{"formula": "orthorhombic K4Cl3Br", "sg": "Pmmm", "case": "+1.2% biaxial strain in the (010) plane", "xc": "DFT-LDA", "me* [m₀]": 0.35}
{"formula": "trigonal ScAl3N4", "sg": "P3m1", "case": "on the lattice of GaAl3N4", "xc": "r²SCAN", "me* [m₀]": 0.93}
{"formula": "tetragonal La2YAl3O9", "sg": "P4/mmm", "case": "+1.5% biaxial strain in the (001) plane, other dimensions held", "xc": "r²SCAN", "me* [m₀]": 0.55}
{"formula": "hexagonal LiZnSb", "sg": "P6_3mc", "xc": "AM05+U", "me* [m₀]": 0.31}